Formula	Symmetry	Method	Result
Cs2CeF6	No. 164	r2SCAN + SOC	VB spin splitting 0.00 meV; valence-band spin-splitting constant 0.00 eV Å; conduction-band spin splitting Δ_c 0.00 meV; linear spin-splitting coefficient of the conduction band 0.00 eV Å
CaH2Br2	No. 2	r2SCAN + SOC	VB spin splitting 0.00 meV; valence-band spin-splitting constant 0.00 eV Å; conduction-band spin splitting Δ_c 0.00 meV; linear spin-splitting coefficient of the conduction band 0.00 eV Å
K2As2P	No. 69	r2SCAN + SOC	VB spin splitting 0.00 meV; valence-band spin-splitting constant 0.00 eV Å; conduction-band spin splitting Δ_c 0.00 meV; linear spin-splitting coefficient of the conduction band 0.00 eV Å
Au2SiS3	Pnnm	r2SCAN + SOC	VB spin splitting 0.00 meV; valence-band spin-splitting constant 0.00 eV Å; conduction-band spin splitting Δ_c 0.00 meV; linear spin-splitting coefficient of the conduction band 0.00 eV Å
Na3BiO(OH)4·2H2O	No. 2	r2SCAN + SOC	VB spin splitting 0.00 meV; valence-band spin-splitting constant 0.00 eV Å; conduction-band spin splitting Δ_c 0.00 meV; linear spin-splitting coefficient of the conduction band 0.00 eV Å
BaSrZnS3	Pnma	r2SCAN + SOC	VB spin splitting 0.00 meV; valence-band spin-splitting constant 0.00 eV Å; conduction-band spin splitting Δ_c 0.00 meV; linear spin-splitting coefficient of the conduction band 0.00 eV Å
Pb2(CO3)F2	Pbcn	r2SCAN + SOC	VB spin splitting 0.00 meV; valence-band spin-splitting constant 0.00 eV Å; conduction-band spin splitting Δ_c 0.00 meV; linear spin-splitting coefficient of the conduction band 0.00 eV Å
Ag2Ti2P2S11	No. 62	r2SCAN + SOC	VB spin splitting 0.00 meV; valence-band spin-splitting constant 0.00 eV Å; conduction-band spin splitting Δ_c 0.00 meV; linear spin-splitting coefficient of the conduction band 0.00 eV Å
C16H12F2N2O	P-1	r2SCAN + SOC	VB spin splitting 0.00 meV; valence-band spin-splitting constant 0.00 eV Å; conduction-band spin splitting Δ_c 0.00 meV; linear spin-splitting coefficient of the conduction band 0.00 eV Å
Ba2YF7	No. 15	r2SCAN + SOC	VB spin splitting 0.00 meV; valence-band spin-splitting constant 0.00 eV Å; conduction-band spin splitting Δ_c 0.00 meV; linear spin-splitting coefficient of the conduction band 0.00 eV Å
Mg2HfO4	C2/m	r2SCAN + SOC	VB spin splitting 0.00 meV; valence-band spin-splitting constant 0.00 eV Å; conduction-band spin splitting Δ_c 0.00 meV; linear spin-splitting coefficient of the conduction band 0.00 eV Å
ReH7C2O5	No. 2	r2SCAN + SOC	VB spin splitting 0.00 meV; valence-band spin-splitting constant 0.00 eV Å; conduction-band spin splitting Δ_c 0.00 meV; linear spin-splitting coefficient of the conduction band 0.00 eV Å
CsAuI2Br	No. 139	r2SCAN + SOC	VB spin splitting 0.00 meV; valence-band spin-splitting constant 0.00 eV Å; conduction-band spin splitting Δ_c 0.00 meV; linear spin-splitting coefficient of the conduction band 0.00 eV Å
K4MgW3O12	P-1	r2SCAN + SOC	VB spin splitting 0.00 meV; valence-band spin-splitting constant 0.00 eV Å; conduction-band spin splitting Δ_c 0.00 meV; linear spin-splitting coefficient of the conduction band 0.00 eV Å
Sr2TiO(PO4)2	Cc	r2SCAN + SOC	VB spin splitting 0.00 meV; conduction-band spin splitting Δ_c 0.00 meV
FrAgAu2S2	No. 12	r2SCAN + SOC	VB spin splitting 0.00 meV; valence-band spin-splitting constant 0.00 eV Å; conduction-band spin splitting Δ_c 0.00 meV; linear spin-splitting coefficient of the conduction band 0.00 eV Å
C6H21Cl3N2	No. 4	r2SCAN + SOC	VB spin splitting 13 meV; valence-band spin-splitting constant 0.06 eV Å; conduction-band spin splitting Δ_c 0.00 meV
C18H17IO3	P21	r2SCAN + SOC	VB spin splitting 0.00 meV; conduction-band spin splitting Δ_c 0.00 meV
RbAl(SO4)2	No. 12	r2SCAN + SOC	VB spin splitting 0.00 meV; valence-band spin-splitting constant 0.00 eV Å; conduction-band spin splitting Δ_c 0.00 meV; linear spin-splitting coefficient of the conduction band 0.00 eV Å
Rb2GeTeO6	No. 146	r2SCAN + SOC	VB spin splitting 2 meV; conduction-band spin splitting Δ_c 0.00 meV
Na2HgS2	Pbca	r2SCAN + SOC	VB spin splitting 0.00 meV; valence-band spin-splitting constant 0.00 eV Å; conduction-band spin splitting Δ_c 0.00 meV; linear spin-splitting coefficient of the conduction band 0.00 eV Å
PbH4Se	No. 63	r2SCAN + SOC	VB spin splitting 0.00 meV; valence-band spin-splitting constant 0.00 eV Å; conduction-band spin splitting Δ_c 0.00 meV; linear spin-splitting coefficient of the conduction band 0.00 eV Å
PdTiO4	I41md	r2SCAN + SOC	VB spin splitting 0.00 meV; conduction-band spin splitting Δ_c 0.00 meV
Cs2BaP4O12	No. 82	r2SCAN + SOC	VB spin splitting 12 meV; conduction-band spin splitting Δ_c 0.00 meV
Ba6PtO5	C2/m	r2SCAN + SOC	VB spin splitting 0.00 meV; valence-band spin-splitting constant 0.00 eV Å; conduction-band spin splitting Δ_c 0.00 meV; linear spin-splitting coefficient of the conduction band 0.00 eV Å
Rb2TlRhBr6	No. 225	r2SCAN + SOC	VB spin splitting 0.00 meV; valence-band spin-splitting constant 0.00 eV Å; conduction-band spin splitting Δ_c 0.00 meV; linear spin-splitting coefficient of the conduction band 0.00 eV Å
CdHClF2	No. 11	r2SCAN + SOC	VB spin splitting 0.00 meV; valence-band spin-splitting constant 0.00 eV Å; conduction-band spin splitting Δ_c 0.00 meV; linear spin-splitting coefficient of the conduction band 0.00 eV Å
CsKCdF4	No. 107	r2SCAN + SOC	VB spin splitting 0.00 meV; conduction-band spin splitting Δ_c 0.00 meV
monoclinic HfO2	-	r2SCAN + SOC	VB spin splitting 0.00 meV; valence-band spin-splitting constant 0.00 eV Å; conduction-band spin splitting Δ_c 0.00 meV; linear spin-splitting coefficient of the conduction band 0.00 eV Å
C8H5Cl2NO2S4	No. 2	r2SCAN + SOC	VB spin splitting 0.00 meV; valence-band spin-splitting constant 0.00 eV Å; conduction-band spin splitting Δ_c 0.00 meV; linear spin-splitting coefficient of the conduction band 0.00 eV Å
K7SrY2B15O30	No. 155	r2SCAN + SOC	VB spin splitting 0.00 meV; conduction-band spin splitting Δ_c 0.00 meV
Y9Al5S21	No. 146	r2SCAN + SOC	VB spin splitting 0.00 meV; valence-band spin-splitting constant 0.07 eV Å; conduction-band spin splitting Δ_c 1 meV